{"compound": "adsorbed MoOBr3 on Si-terminated Mo5Si3(110)", "method": "rev-vdW-DF2", "zero-point energy change on adsorption [eV]": 0.03, "net Bader charge on the adsorbate [e]": -1.63, "work function change on adsorption (one adsorbate per 1.01 nm²) [eV]": 0.66, "highest harmonic wavenumber of the adsorbate [cm-1]": 698}